Simulation summary

compound, space group, system, method, remark, result
Hg3(BF4)2S2, I-4, -, HSE06+D3, -, net magnetic moment 0.00 μB per atom
Mn3Ir3Pd2, P4mm, -, r²SCAN, -, lead of parallel spins over the best other order -247 meV per magnetic atom
KNa3B16P20, P-4m2, -, r²SCAN, -, net magnetic moment 0.00 μB per atom
Bi3CuO6, P2/m, -, r2SCANh, -, computed band gap 1.31 eV
Hf3Tl2C2, R-3m, -, r²SCAN, -, volume 17.6 Å³ per atom
Tl4ZrS4, P-1, -, r2SCAN+rVV10, -, shear modulus 16 GPa; Young's modulus 41 GPa
CsTa28Nb16Bi8, Amm2, -, r²SCAN, -, density 12.40 g/cm³; energy above competing phases 26 meV/atom; cohesive energy 6.54 eV/atom; states at Fermi level 1.01 per eV per atom
Nd3AsTe3, R3c, -, HSE06, 4f levels left out, computed least direct gap 1.19 eV; computed band gap with spin-orbit coupling 1.00 eV
CoNi2Ga3Ge, R-3m, -, r²SCAN, -, shear modulus 59.8 GPa; Young's modulus 157 GPa
Ni4Sn3, Pm, -, r²SCAN, -, net magnetic moment 0.00 μB per atom
Cs2AgI3, Pnma, -, HSE06, -, computed least direct gap 3.83 eV; computed band gap with spin-orbit coupling 3.56 eV
CaMgSnS4, Pmc2_1, (110) facet, r2SCAN+rVV10, -, surface energy 0.83 J/m²
Rb2K4SeS2, P-3m1, -, HSE06, -, formation energy -1.14 eV per atom
Tl2CdO2, P-3m1, elements: metals, r²SCAN, -, energy of the cheapest swap of two unlike atoms 1.73 eV
WTeS, Cmc2_1, elements: metals, r2SCAN+rVV10, -, energy of the cheapest swap of two unlike atoms 7.82 eV
RaB2O4, R-3, (10-11) facet, r2SCAN+rVV10, perhaps lowered by a distortion, surface energy 0.50 J/m²
HoRh2P2, P-3m1, -, r²SCAN, -, volume 16.9 Å³ per atom
Cu7Si6O18, R3, -, r²SCAN, -, density 3.16 g/cm³; energy above competing phases 107 meV/atom; cohesive energy 5.38 eV/atom; states at Fermi level 0.29 per eV per atom
Y5TaWO12, P-1, -, r²SCAN, -, bulk modulus 165 GPa
ScTiNiSi2, C2/m, "(112) facet, no spin", r²SCAN, -, surface energy 1.89 J/m²
YAlO3, Pnma, -, r²SCAN, -, net magnetic moment 0.00 μB per atom
PbCd2S3, P-3m1, -, r²SCAN, -, formation energy -0.70 eV per atom
Pa3Pt, P4_2/mcm, -, r²SCAN, -, formation energy -0.19 eV per atom
Pt8AlGe6As, Pm, "(011) surface, slab: large", RPBE, -, adsorption energy of O by RPBE 0.43 eV; adsorption energy of CO by RPBE -0.60 eV; adsorption energy of O less that of CO by RPBE 1.03 eV